Simulation summary

| formula | space group | system | functional | remark | ¹⁷O NQCC [MHz] | ∫(ρ↑ − ρ↓) dV over the atom's Voronoi cell [electrons] |
|---|---|---|---|---|---|---|
| hexagonal La2O3 | P-3m1 | Hf on La's site next to Hf on La's site, charge -1, spin 1/2, about C1 symmetry, nucleus: O with 4 La at 2.31 to 2.57 Å, part of the defect, 5.09 Å from the atom with the most spin | r2SCAN on HSE06 geometries | this charge is never the stable one; the cell is far too small for this state | -1.07 | 0.002 |